WC gives Fe5Si [P-3m1] (-0.5% biaxial strain in the (0001) plane) a net magnetic moment of 1.57 μB per atom.